According to PBEsol+DMFT, FePt2Ni (P4/mmm) (+0.5% biaxial strain in the (001) plane) has a theoretical band gap of 0.0 eV.